| Crystal | Space group | Case | Theory | Result |
|---|---|---|---|---|
| LiH3NBr | P2_1 | on the lattice of LiH3NI | LDA | effective mass of electrons 0.46 m0 |
| Co2NiCu3 | P3m1 | - | EAM (force field) | bulk modulus K 141 GPa |